Simulation summary

Crystal; System; Method; Remark; Result
solid Fe(C5H7O3)3 (C5H7O3 has SMILES COC(=O)C=C(C)[O-]); hypothetical P-1 molecular crystal with 2 formula units in the primitive cell, packing taken from the Al analog; PBE0-D4//rev-vdW-DF2; the same calculation in rev-vdW-DF2 missed its lab check on differences between like compounds; "vibrationless sublimation energy Δ_subE at 0 K 130.6 kJ mol⁻¹; sublimation enthalpy ΔH_sub at 298 K 126.0 kJ mol⁻¹; van der Waals (D4) contribution to the static-lattice sublimation energy 125.1 kJ mol⁻¹"
solid Cu(C14H20O2)2 (C14H20O2 has SMILES CC(C)(C)C1=CC=C(C(C)(C)C)C(=O)C1=O); molecular crystal, space group P21/c, 2 formula units per primitive cell; rev-vdW-DF2; "this method missed its lab check on differences between like compounds; this functional's sublimation energies depend on the pseudopotentials"; "vibrationless sublimation energy Δ_subE at 0 K 168.2 kJ mol⁻¹; approximate solid-to-gas enthalpy change at 298 K (static energy change − 2RT) 163.2 kJ mol⁻¹; crystal dissociation energy into unrelaxed monomers 171.5 kJ mol⁻¹; molecular relaxation energy (gas-phase minimum minus isolated molecule at its crystal geometry) -3.4 kJ mol⁻¹"
solid Cr(C20H30Si) (C20H30Si has SMILES Cc1c(C)c(C)[c-]([Si](C)(C)[c-]2c(C)c(C)c(C)c2C)c1C); molecular crystal, SG P-1, 4 f.u./primitive cell; PBE0-D4//rev-vdW-DF2; the same calculation in rev-vdW-DF2 missed its lab check on differences between like compounds; "vibrationless sublimation energy Δ_subE at 0 K 108.0 kJ mol⁻¹; approximate solid-to-gas enthalpy change at 298 K (static energy change − 2RT) 103.1 kJ mol⁻¹; van der Waals (D4) contribution to the static-lattice sublimation energy 128.9 kJ mol⁻¹"
solid Ir(C10H16)(C5Me5) (C10H16 has SMILES CC1=C(C)C(C)C(C)=C1C); molecular crystal, space group Pbca, 8 formula units per primitive cell, hypothetical packing copied from the Rh analogue; r²SCAN+rVV10//rev-vdW-DF2; the same calculation in rev-vdW-DF2 missed its lab check on differences between like compounds; "vibrationless sublimation energy Δ_subE at 0 K 110.2 kJ mol⁻¹; approximate solid-to-gas enthalpy change at 298 K (static energy change − 2RT) 105.3 kJ mol⁻¹"
solid Lu(C5Me5)2(allyl); molecular crystal, SG I-4, 4 f.u./primitive cell; rev-vdW-DF2; "this method missed its lab check on differences between like compounds; this functional's sublimation energies depend on the pseudopotentials"; "vibrationless sublimation energy Δ_subE at 0 K 129.4 kJ mol⁻¹; approximate solid-to-gas enthalpy change at 298 K (static energy change − 2RT) 124.4 kJ mol⁻¹; crystal dissociation energy into unrelaxed monomers 133.7 kJ mol⁻¹; molecular relaxation energy (gas-phase minimum minus isolated molecule at its crystal geometry) -4.3 kJ mol⁻¹"
sublimation Zn2(C9H20N3)2(hmds)2(s) → Zn2(C9H20N3)2(hmds)2(g) (C9H20N3 has SMILES CCN(CC)C(=[N-])N(CC)CC); molecular crystal, SG P-1, 2 f.u./primitive cell; rev-vdW-DF2; "this method missed its lab check on differences between like compounds; this functional's sublimation energies depend on the pseudopotentials"; "vibrationless sublimation energy Δ_subE at 0 K 180.7 kJ mol⁻¹; approximate solid-to-gas enthalpy change at 298 K (static energy change − 2RT) 175.7 kJ mol⁻¹; crystal dissociation energy into unrelaxed monomers 192.5 kJ mol⁻¹; molecular relaxation energy (gas-phase minimum minus isolated molecule at its crystal geometry) -11.9 kJ mol⁻¹"
solid Os(C9H12)(acac)2 (C9H12 has SMILES C1=CC2CC=CC(C1)C2); hypothetical P-1 molecular crystal with 2 formula units in the primitive cell, packing taken from the Ru analog; r²SCAN-D4//rev-vdW-DF2; the same calculation in rev-vdW-DF2 missed its lab check on differences between like compounds; "vibrationless sublimation energy Δ_subE at 0 K 124.2 kJ mol⁻¹; sublimation enthalpy ΔH_sub at 298 K 119.1 kJ mol⁻¹; van der Waals (D4) contribution to the static-lattice sublimation energy 85.2 kJ mol⁻¹"
solid Fe(C5H4Cl)(C5H5) (C5H4Cl has SMILES Clc1cc[cH-]c1); molecular crystal, P21/c, Z = 8 (primitive cell), ordered model of the disordered structure; rev-vdW-DF2; "this method missed its lab check on differences between like compounds; this functional's sublimation energies depend on the pseudopotentials"; "vibrationless sublimation energy Δ_subE at 0 K 85.6 kJ mol⁻¹; approximate solid-to-gas enthalpy change at 298 K (static energy change − 2RT) 80.7 kJ mol⁻¹; crystal dissociation energy into unrelaxed monomers 88.0 kJ mol⁻¹; molecular relaxation energy (gas-phase minimum minus isolated molecule at its crystal geometry) -2.4 kJ mol⁻¹"
solid C12H36AsClN2Si4 (SMILES C[Si](C)(C)N([As](Cl)N([Si](C)(C)C)[Si](C)(C)C)[Si](C)(C)C); molecular lattice, primitive orthorhombic, sp. gr. Pbca, Z = 8; r²SCAN-D4//rev-vdW-DF2; the same calculation in rev-vdW-DF2 missed its lab check on differences between like compounds; "vibrationless sublimation energy Δ_subE at 0 K 106.2 kJ mol⁻¹; approximate solid-to-gas enthalpy change at 298 K (static energy change − 2RT) 101.3 kJ mol⁻¹; van der Waals (D4) contribution to the static-lattice sublimation energy 80.3 kJ mol⁻¹"
solid Cr(C5Me5)(C6H10)(NO) (C6H10 has SMILES C=C(C)C(=C)C); molecular crystal, SG P21/c, 4 f.u./primitive cell; PBE0-D4//rev-vdW-DF2; the same calculation in rev-vdW-DF2 missed its lab check on differences between like compounds; "vibrationless sublimation energy Δ_subE at 0 K 93.4 kJ mol⁻¹; approximate solid-to-gas enthalpy change at 298 K (static energy change − 2RT) 88.5 kJ mol⁻¹; van der Waals (D4) contribution to the static-lattice sublimation energy 99.9 kJ mol⁻¹"
solid Bi(C9H18NSe2)3 (C9H18NSe2 has SMILES CCCCN(CCCC)C(=[Se])[Se-]); molecular crystal, P-1, Z = 4 (primitive cell), ordered model of the disordered structure; r²SCAN+rVV10//rev-vdW-DF2; the same calculation in rev-vdW-DF2 missed its lab check on differences between like compounds; "vibrationless sublimation energy Δ_subE at 0 K 277.6 kJ mol⁻¹; approximate solid-to-gas enthalpy change at 298 K (static energy change − 2RT) 272.6 kJ mol⁻¹"
solid BiNi(thd)2(hfac)3; molecular crystal, P-1, Z = 2 (primitive cell), ordered model of the disordered structure; r²SCAN+rVV10//rev-vdW-DF2; the same calculation in rev-vdW-DF2 missed its lab check on differences between like compounds; "vibrationless sublimation energy Δ_subE at 0 K 220.2 kJ mol⁻¹; approximate solid-to-gas enthalpy change at 298 K (static energy change − 2RT) 215.2 kJ mol⁻¹"